Ba5SeS3Te [Cm, #8] / r2SCAN+D4 / mean high-frequency relative permittivity: 4.678 / n_avg (long-wavelength limit, mean over directions): 2.163
Cs3Rb3ZnHg2Te3 [Imm2] / AK13 / mean high-frequency relative permittivity: 4.340 / n_avg (long-wavelength limit, mean over directions): 2.083
CaMgTl2Br6 [R-3, #148] / N12 / mean high-frequency relative permittivity: 3.842 / n_avg (long-wavelength limit, mean over directions): 1.960 / extraordinary minus ordinary refractive index: -0.059
In2SnTe5 [P1, #1] / r²SCAN (remark: doubtful) / mean high-frequency relative permittivity: 10.92 / n_avg (long-wavelength limit, mean over directions): 3.305
Al3GaC2O2 [Fmm2, #42] / GGA-PBEsol (remark: doubtful) / mean high-frequency relative permittivity: 5.835 / n_avg (long-wavelength limit, mean over directions): 2.416
Ag2Al2SSe3 [C2, #5] / SOGGA11 / mean high-frequency relative permittivity: 6.250 / n_avg (long-wavelength limit, mean over directions): 2.500
RbNa2F3 [Immm, #71] / r2SCAN+D3(BJ) / mean high-frequency relative permittivity: 1.908 / n_avg (long-wavelength limit, mean over directions): 1.381
Pb3S2BrCl [Cm, #8] / r²SCAN / mean high-frequency relative permittivity: 6.275 / n_avg (long-wavelength limit, mean over directions): 2.505
AgCuAl2Te4 [I-4, #82], (100) plane strained biaxially by +3% / GGA-PBEsol (remark: doubtful) / mean high-frequency relative permittivity: 10.01 / n_avg (long-wavelength limit, mean over directions): 3.163
AgInI4 [I-4, #82], under 3 GPa pressure / GGA-PBEsol (remark: doubtful) / mean high-frequency relative permittivity: 6.213 / n_avg (long-wavelength limit, mean over directions): 2.493
ZnCdTe2 [Pmn21, #31] / SOGGA11 / mean high-frequency relative permittivity: 6.506 / n_avg (long-wavelength limit, mean over directions): 2.551
NaLaSeS [C2/m] / r²SCAN / mean high-frequency relative permittivity: 5.049 / n_avg (long-wavelength limit, mean over directions): 2.247
Mg3HgS4 [P-43m, #215], (110) plane strained biaxially by +3% / EV93 / mean high-frequency relative permittivity: 4.512 / n_avg (long-wavelength limit, mean over directions): 2.124
KHI2 [I4/mcm, #140] / GGA-PBEsol / mean high-frequency relative permittivity: 3.662 / n_avg (long-wavelength limit, mean over directions): 1.914 / extraordinary minus ordinary refractive index: -0.307
HfZrGe2O8 [I-4m2, #119] / r2SCAN+D3(BJ) / mean high-frequency relative permittivity: 4.075 / n_avg (long-wavelength limit, mean over directions): 2.019 / extraordinary minus ordinary refractive index: 0.096
CsLaCdTe3 [Cmcm] / r²SCAN / mean high-frequency relative permittivity: 5.627 / n_avg (long-wavelength limit, mean over directions): 2.372
Na4BaSr3As4 [P-43m, #215] / r²SCAN / mean high-frequency relative permittivity: 5.807 / n_avg (long-wavelength limit, mean over directions): 2.410 / extraordinary minus ordinary refractive index: 0.000
Zn2SnSiP4 [I-4, #82] / GGA-PBEsol / mean high-frequency relative permittivity: 11.57 / n_avg (long-wavelength limit, mean over directions): 3.401
CsRbHfCl2I4 [Cm, #8] / r²SCAN / mean high-frequency relative permittivity: 3.486 / n_avg (long-wavelength limit, mean over directions): 1.867
KNa3C4N4 [Pm, #6] / r2SCAN+D4 / mean high-frequency relative permittivity: 1.635 / n_avg (long-wavelength limit, mean over directions): 1.279
SnSiO4 [P63] / GGA-PBEsol / mean high-frequency relative permittivity: 2.507 / n_avg (long-wavelength limit, mean over directions): 1.583 / extraordinary minus ordinary refractive index: -0.017
Sc3In2GaN6 [Amm2, #38] / GGA-PBEsol (remark: doubtful) / mean high-frequency relative permittivity: 10.09 / n_avg (long-wavelength limit, mean over directions): 3.177
Sr2SF2 [I4/mmm] / r²SCAN / mean high-frequency relative permittivity: 3.405 / n_avg (long-wavelength limit, mean over directions): 1.845 / extraordinary minus ordinary refractive index: -0.113
Ca2HFCl2 [P-4m2, #115] / AM05 / mean high-frequency relative permittivity: 3.461 / n_avg (long-wavelength limit, mean over directions): 1.861 / extraordinary minus ordinary refractive index: 0.002
Cs2HgBr3Cl [Cm] / GGA-PBEsol (remark: doubtful: it relaxed to a cell whose proportions differ from the given one's by over 8%) / mean high-frequency relative permittivity: 3.574 / n_avg (long-wavelength limit, mean over directions): 1.890
Sr2CaI6 [P-62m] / r²SCAN / mean high-frequency relative permittivity: 4.343 / n_avg (long-wavelength limit, mean over directions): 2.084 / extraordinary minus ordinary refractive index: -0.030
Cs2Li4Br3Cl3 [I222, #23] / GGA-PBEsol / mean high-frequency relative permittivity: 2.880 / n_avg (long-wavelength limit, mean over directions): 1.697
Ag2GaBTe4 [I-4, #82] / GGA-PBEsol (remark: doubtful) / mean high-frequency relative permittivity: 12.38 / n_avg (long-wavelength limit, mean over directions): 3.518
LaYTe2F2 [P2/m] / GGA-PBEsol (remark: doubtful) / mean high-frequency relative permittivity: 7.673 / n_avg (long-wavelength limit, mean over directions): 2.770
MgZnSe2 [Pna21, #33] / r2SCAN+D3(BJ) / mean high-frequency relative permittivity: 5.141 / n_avg (long-wavelength limit, mean over directions): 2.267
YLuO3 [Pnma, #62], (001) plane strained biaxially by +4.5% / r2SCAN+D3(BJ)-ATM / mean high-frequency relative permittivity: 4.123 / n_avg (long-wavelength limit, mean over directions): 2.031
InGaAlN3 [P3m1, #156] / GGA-PBEsol (remark: doubtful) / mean high-frequency relative permittivity: 6.681 / n_avg (long-wavelength limit, mean over directions): 2.585